DFT results

DFT-PBEsol run on C1 Si3 [P3m1] finished: unit cell dimension a = 3.368 Å, unit-cell edge length c = 5.903 Å
DFT-r2SCAN run on InGaTe2 [Pm], neutral Te-on-In antisite (site 1 of 3), 24-atom cell (remark: doubtful) finished: DOS within ~0.4 eV of EF = 0.398 states/eV per atom
PET-OMat-S (machine-learned potential) run on Co1 Fe2 Ni1 [P4/mmm] finished: volume per atom = 11.4 Å3/atom
DFT (LDA) run on Ge2 Pb1 Si1 [R3m], neutral lead vacancy, vs. pure elements, 28 atoms/cell (remark: doubtful: it includes the strain energy of another functional's geometry) finished: energy of formation = 0.45 eV
DFT (LDA) run on ordered InBr₀.₅I₀.₅ [Amm2] finished: direction-averaged hole mass mh (harmonic mean) = 0.200 mₑ, isotropic shear modulus μ (Hill approximation) = 11.09 GPa, aggregate Young's modulus Y (VRH) = 29.02 GPa, isotropic Poisson ratio (VRH) = 0.308, speed of sound (longitudinal, polycrystalline) = 2.635 km s⁻¹
GLLB-SC run on wurtzite GaN [P63mc], (11-20) surface, 8.0 Å film finished: calculated min. direct gap = 3.435 eV [measured: bulk GaN (2H, P63mc): band gap = 3.39 eV (direct)]
DFT-PBEsol run on MoSi2-type Ti₂Zn [I4/mmm], substitutional copper on the zinc site, 1 out of 9 finished: substitutional energy = 0.17 eV
DFT-r2SCAN run on Hf2VC3 [Immm] (remark: doubtful: it includes the strain energy of another functional's geometry) finished: energy of mixing ΔE_mix (reference states: HfC and VC, both in space group Fm-3m) = 114.9 meV/atom
PBE+U run on BiSbV2O8 [P422] finished: volume per atom = 12.7 Å3/atom
DFT-PBE run on Lu2Si2O7 [C2/m], (110) surface, 5.3 Å film finished: E_vac − E_VBM = 6.39 eV
DFT-PBEsol run on Cu1 Si2 Zr1 [P4/nmm], (100) facet, t_film = 5.5 Å finished: electron work function = 4.32 eV
PET-OMat-S+D3(BJ) (machine-learned potential) run on ZrGeO4 [C2/m], (100) surface, 11.2 Å film finished: surface energy γ = 0.73 J m-2
DFT-PBEsol run on C2 Pd1 Rb2 [P-3m1], (11-20) facet, t_film = 5.3 Å finished: surface energy γ = 0.23 J m-2
MACE-MPA-0+D3(BJ) (machine-learned potential) run on I1 Mg1 P1 Zn1 [P3m1], (11-20) facet, t_film = 8.5 Å finished: surface energy γ = 0.43 J m-2
r2SCAN+rVV10 run on 1T-niobium disulfide, with +1% equibiaxial strain applied parallel to (0001) finished: DOS within ~0.4 eV of EF = 0.497 states/eV per atom
PBE+D3(BJ) run on ordered Al₀.₇₅Ga₀.₂₅Te₀.₂₅Se₀.₇₅ [Cm] finished: mean separation ⟨d⟩ between aluminum and its 4 closest neighbors = 2.499 Å